Computed values

We ran a switching path (energies and Berry phases in r2SCAN+rVV10) on Ni2H3AsO6 (Cm) and found that its theoretical polarization switching field is 6.8 MV/cm.